DFT results

Within PBE0-D3(BJ)/SMD//B3LYP-D4, the aqueous cleavage of the Si-Si bond of SiF-Si at a corner of a ten-atom cage cut from silicon and capped with H, as on a (111) face (a cluster model of silicon) by acid hydrolysis with H3O⁺ (3 additional explicit water molecules, 1 M etchant, associative mechanism) (remark: this method missed its lab check; probably too high, as the hydronium must stay beside the bond) is found to have a ΔG at 25 °C from the separated reactants to the first transition state (Si–O bond formation with hydrogen transfer) of 119.2 kJ/mol, a Gibbs free energy at 25 °C of adduct intermediate Int1 referenced to the infinitely separated reactants of 115.0 kJ/mol, a relative Gibbs energy ΔG of INT2 (bond cleaved, incoming group bound to the central atom, 25 °C, separated reactants as zero) of 162.1 kJ/mol and a ΔG of the product complex vs. separated reactants (25 °C) of -13.8 kJ/mol.
Within PBE0-D3(BJ)/SMD//B3LYP-D4, neutral Si–O bond hydrolysis in SiF3–OSi(OH)3 (SiO2 cluster model) in water (extra explicit H2O: 4, medium: pure water, mechanism: associative) (remark: this method missed its lab check; the vibrations don't confirm a saddle) is found to have a Gibbs free energy of the first transition state (Si-O bond formation) relative to the separated reactants at 25 °C of 24.0 kJ/mol.
the aqueous oxidation of the Si-Si bond of SiH-Si at a corner of a ten-atom cage cut from silicon and capped with H, as on a (111) face (a cluster model of silicon) by peracetic acid with HF (stepwise oxidation by 1 molar preassociated etchant with 3 added explicit waters) was studied in r2SCAN-D4/SMD//B3LYP-D4 (remark: this method missed its lab check; in ωB97M-V/SMD it lies below a neighboring minimum, so is no barrier from that side), where its ΔG at 25 °C from the separated reactants to the first transition state (Si–O bond formation with hydrogen transfer) equals 99.7 kJ/mol.
the GeF3-NHGe(OH)3 + H2O reaction (aq, Ge–N cleavage, cluster model of oxidized Ge nitride surface) (extra explicit H2O: 3, medium: pure water, mechanism: associative) was studied in ωB97M-V/C-PCM//B3LYP-D4 (remark: this method missed its lab check; no saddle was found, so a constrained structure stands in for it), where its Gibbs free energy of the first transition state (Ge-O bond formation) relative to the separated reactants at 25 °C equals 16.3 kJ/mol.
the aqueous Hf(OH)3-OHf(OH)3 + H3PO4 reaction (Hf–O cleavage, HfO2 cluster model) (1 extra explicit water, etchant concentration 1 mol dm⁻³, route on which the metal binds the new group first) was studied in PBE0-D3(BJ)/SMD//B3LYP-D4 (remark: this method missed its lab check; in ωB97M-V/SMD it lies below a neighboring minimum, so is no barrier from that side; includes the metal's uptake of water; the metal may hold too few waters; forms with a further bridge, which can be much lower, were left out), where its Gibbs free energy of the first transition state (Hf-O bond formation) relative to the separated reactants at 25 °C equals -50.7 kJ/mol.
Within ωB97M-V/SMD//B3LYP-D4, In-N cleavage by HF(aq) in a model of InN in alkali (cluster: [In(OH)3-NH2]⁻) (pathway with the entering group first bound to the metal, at 1 M etchant with 3 more explicit waters) (remark: this method missed its lab check; includes the metal's uptake of water; the metal may hold too few waters) is found to have a Gibbs free energy of the first transition state (In-F bond formation) relative to the separated reactants at 25 °C of -67.2 kJ/mol and a ΔG of the product complex vs. separated reactants (25 °C) of -73.2 kJ/mol.
Within ωB97M-V/SMD//B3LYP-D4, the aqueous oxidation of the Ge-S bond of GeH2(OH)-SGeH3 (a cluster model of GeS2) by H2O2 (3 further explicit waters, etchant at 1 mol/L, multistep oxidation) (remark: this method missed its lab check; probably too high, as this functional overestimates saddles with a long O-O bond) is found to have a first transition-state Gibbs energy relative to separated reactants for S–O formation and O–O dissociation at 25 °C of 156.7 kJ/mol.
the aqueous oxidation of the Si-C bond in SiF3-CH2SiH3, a cluster model of SiC or SiCO, by the HO2⁻ anion (stepwise oxidation mechanism, 3 additional explicit waters, etchant concentration 1 mol/L) was studied in PBE0-D3(BJ)/SMD//B3LYP-D4 (remark: this method missed its lab check; no saddle was found, so a constrained structure stands in for it; in ωB97M-V/SMD it lies below a neighboring minimum, so is no barrier from that side), where its Gibbs free energy of the first transition state (Si-O bond formation) relative to the separated reactants at 25 °C equals 24.9 kJ/mol.